formula & space group & case & method & remark & result \\
\hline
MoSi2-type Ti2Pd & #139 & - & DFT-r2SCAN & - & ΔEf -0.47 eV per atom \\
LaRu & #221 & - & OFR2 & - & density of states N(E) averaged over approximately EF ± 0.2 eV 0.723 states/eV per atom; directionally averaged bare plasma frequency 6.139 eV; (ρλ)_avg over directions 8.828 10⁻¹⁶ Ω m² \\
Ti2TaZrN4 & #139 & - & MACE-MPA-0 (machine-learned potential) & - & Voigt–Reuss–Hill shear modulus 105.2 GPa; VRH Young's modulus 278.6 GPa; stiffness matrix element C11 504.6 GPa; stiffness matrix element C12 140.3 GPa; stiffness matrix element C13 134.1 GPa; stiffness matrix element C33 542.0 GPa \\
CdPbSe2 & #123 & - & DFT-PBEsol & - & stiffness matrix element C13 25.55 GPa; stiffness matrix element C33 126.5 GPa; stiffness matrix element C44 17.69 GPa; ν (Hill average) 0.303; polycrystalline longitudinal sound velocity 3.501 km s⁻¹; vt (polycrystal) 1.862 km s⁻¹ \\
NbPt2S2Se4 & #156 & - & rVV10 & - & B0 46 GPa \\
MoNi3 & Pm-3n & - & DFT-r2SCAN & - & D_calc 9.599 g/cc; average nearest-neighbor distance ⟨dNN⟩ 2.341 Å; lattice parameter a 4.549 Å; average Mo-site bond length (12 nearest neighbors) 2.543 Å \\
YRu2RhB2 & Cmmm & - & DFT-PBEsol & - & density of states N(E) averaged over approximately EF ± 0.2 eV 0.542 states/eV per atom; Voigt–Reuss–Hill shear modulus 118.5 GPa; VRH Young's modulus 304.8 GPa; directionally averaged bare plasma frequency 4.299 eV; (ρλ)_avg over directions 11.65 10⁻¹⁶ Ω m²; ν (Hill average) 0.286 \\
HgMg5S4Te2 & #146 & - & DFT-HSE06 & - & cell volume per atom 26.5 Å³ per atom \\
Ca3SeTe2 & Immm & - & DFT-PBEsol & - & direction-averaged hole mass mh (harmonic mean) 0.328 m_0; Voigt–Reuss–Hill shear modulus 27.99 GPa; VRH Young's modulus 69.18 GPa; ν (Hill average) 0.236; polycrystalline longitudinal sound velocity 4.334 km s⁻¹ \\
Ra2ZnSeO6 & #225 & cell parameters taken from Ra2ZnTeO6 & DFT-HSE06 & - & lowest q = 0 optical phonon frequency ν_opt (minus sign if imaginary) -95.96 cm-1 \\
NbSn2 & I4/mcm & - & DFT-PBEsol & without LO-TO splitting & highest phonon wavenumber at q = 0 (without LO–TO splitting) 240 cm-1 \\
TiTaSi & P4/nmm & - & HISS & without LO-TO splitting & highest phonon wavenumber at q = 0 (without LO–TO splitting) 410 cm-1 \\
TaAs & I41md & +0.5% uniaxial strain along [001] & DFT-r2SCAN & - & calculated energy gap 0.00 eV \\
SeF6 & #229 & pressure: 8 GPa & rVV10 & without LO-TO splitting & highest phonon wavenumber at q = 0 (without LO–TO splitting) 711 cm-1 \\
SnSe2 & #43 & - & DFT-r2SCAN & - & lowest q = 0 optical phonon frequency ν_opt (minus sign if imaginary) 14.56 cm-1 \\
Pt2SeS & Fmmm & - & PET-OMAD-S (machine-learned potential) & - & cell volume per atom 19.8 Å³ per atom \\